{"compound": "tetragonal Au2ZnCl4", "space_group": "I-4", "method": "PBEsol+D3(BJ)", "remark": "doubtful", "average electronic part of the relative permittivity": 4.729, "zero-frequency electronic refractive index (directional average)": 2.175}
{"compound": "rhombohedral Be3CdS2Se2", "space_group": "R3m", "method": "DFT (PBEsol)", "remark": "doubtful", "average electronic part of the relative permittivity": 6.322, "zero-frequency electronic refractive index (directional average)": 2.514}
{"compound": "monoclinic MgBe3H4F4", "space_group": "C2", "method": "DFT (PBEsol)", "average electronic part of the relative permittivity": 2.099, "zero-frequency electronic refractive index (directional average)": 1.449}
{"compound": "cubic Ba6ZrO8", "space_group": "Fm-3m", "method": "DFT (PBEsol)", "average electronic part of the relative permittivity": 4.007, "zero-frequency electronic refractive index (directional average)": 2.002, "ne − no": 0.000}
{"compound": "Sr3Al2As4", "space_group": "C2/c", "system": "-0.75% biaxial strain in the (100) plane", "method": "r2SCAN+D3(BJ)", "average electronic part of the relative permittivity": 8.000, "zero-frequency electronic refractive index (directional average)": 2.829}
{"compound": "triclinic K2Ag2Cd2SeS3", "space_group": "P1", "method": "DFT (PBEsol)", "average electronic part of the relative permittivity": 5.174, "zero-frequency electronic refractive index (directional average)": 2.275}
{"compound": "Cs2CoS2F", "space_group": "P-3m1", "system": "+2.25% uniaxial strain along [0001], other dimensions held", "method": "DFT (PBEsol)", "remark": "doubtful", "average electronic part of the relative permittivity": 9.331, "zero-frequency electronic refractive index (directional average)": 3.055}
{"compound": "MgCd3S2Se2", "space_group": "R3m", "method": "DFT (PBEsol)", "remark": "doubtful", "average electronic part of the relative permittivity": 6.311, "zero-frequency electronic refractive index (directional average)": 2.512}